Simulation summary

With r2SCAN+rVV10, we obtain for the (110) surface of Al23VTe14S22 (P1) (remark: perhaps lowered by a distortion) a surface energy γ of 0.66 J/m². With r2SCAN+rVV10, we obtain for Sn(NO3)4 (P21/c) an atomic volume of 12.5 Å³ per atom.